Simulation summary

When the Sr-Sr pair (Sr(Hf)–Sr(Hf)) in HfO2 (Pca2_1, #29) (charge 0, spin 1, about C1 symmetry, nucleus: Sr with 8 O at 2.32 to 3.02 Å, part of the defect, 2.32 Å from the atom with the most spin) is calculated with HSE06 hybrid DFT (remark: the electron may be partly the host's own; the isotropic part lacks core polarization), the ⁸⁷Sr hyperfine principal value A1 (ordered by increasing magnitude) is -6.80 MHz, the ⁸⁷Sr A-tensor principal component (second largest in magnitude) is -9.28 MHz and the principal HFCC A(⁸⁷Sr), greatest in magnitude is -18.3 MHz.